DFT results

* Ru4Os5Ga3Al3Si9 (P-1), temperature: 300: Boltzmann equation in r2SCAN r2SCAN Boltzmann-equation mean phonon linewidth relative to frequency at 300 K 1.09 %, relative coherence contribution to the lattice thermal conductivity at 300 K (BTE, r2SCAN) 8.58 %